Calculated properties

According to harmonic transition-state theory on rev-vdW-DF2, the reaction IrF6* + B* → IrF5* + BF* on Ir(111) (remark: this method missed its lab check on barriers; the saddle is only one stage's, and another may be higher; DFT didn't follow the whole path) has a log10 of the forward rate constant in s⁻¹ (200 °C, per site at unit coverages) of 8.1, a log10 of the forward rate constant in s⁻¹ (300 °C, per site at unit coverages) of 8.8, a log10 of the forward rate constant in s⁻¹ (400 °C, per site at unit coverages) of 9.4 and a log10 of the backward rate constant in s⁻¹ (300 °C, per site at unit coverages) of -16.7.

According to r2SCAN meta-GGA, Sb-substituted 3C-SiC (F-43m) at a doping level of 3.0×10²¹ atoms/cm³ (6.25% of C lattice positions) (neutral dopants in a periodic supercell, undoped r2SCAN lattice parameters, without SOC) (remark: not checked against measurements) has a dopant scattering potential for electrons (rms matrix element times cell volume, between states 1.44 Å⁻¹ apart and 0.00 eV from the band edge) of 130 eV Å³.

According to RPBE + dilute-defect thermodynamics, orthorhombic Ru2Si [Pnma] (0.2 at.% Si-rich) (remark: the same calculation in r2SCAN missed its lab check on diffusion in compounds) has an effective activation energy at 300 °C of diffusion by the Ru vacancy, formation plus migration (along c) of 2.71 eV, an effective activation energy at 300 °C of diffusion by the Si vacancy, formation plus migration (along c) of 5.38 eV and an effective activation energy at 300 °C of diffusion by the Ru interstitial, formation plus migration (along c) of 4.62 eV.

At the r2SCAN-D4//ωB97X-D3(BJ) level, the reactant complex of the gas-phase abstraction Pt(CH3)3Cp + H → Pt(CH2)(CH3)2Cp + H2 (doublet) (remark: not checked against measurements) shows an enthalpy at 298 K relative to the separated reactants of -0.4 kJ/mol.

According to r2SCAN+rVV10//rev-vdW-DF2, BCl(a) + H(a) → HCl(a) + B(a) on Mo(321) (remark: the same calculation in rev-vdW-DF2 missed its lab check; only an estimate, as no saddle converged) has an activation barrier from the separately adsorbed reactants of 3.25 eV.

According to r2SCAN+rVV10//rev-vdW-DF2, layer of O adatoms on the (110) surface of CoSi2 with mixed Co-Si termination (supercell area of 1.21 nm²) (remark: not checked against measurements; the surface itself rearranges; at best metastable in rev-vdW-DF2; lies above a mixture of thinner and denser layers in rev-vdW-DF2; the program warned about an electronic state; may be far too high, as forms that rebuild the surface were set aside) has a mean formation energy per adsorbate (18.1 per nm², against O2(g)) of -3.48 eV.

According to BEEF-vdW on rev-vdW-DF2 geometries, an ordered monolayer of the carboxylic acid C5H10O2 (R-COOH → RCOO* + ½ H2, R = butyl) on bare Au(111) (5.49 molecules per nm², 2 per cell) (remark: this kind of calculation missed its lab check; such changes were mostly too negative; without the herringbone reconstruction) has a change in work function on coating of -0.76 eV.

According to HSE06 hybrid DFT, an O vacancy with added NH near the interface of amorphous SiO2 on amorphous InGaZnO4 (model 2) (2.3 Å into the amorphous InGaZnO4 from interface 1) (remark: one site in one model; the passivant doesn't stay bonded at the defect; includes a wider rearrangement of the stack; not checked against measurements) has a binding energy (positive if bound) relative to a free NH radical (charge +1 before and after) of 4.04 eV.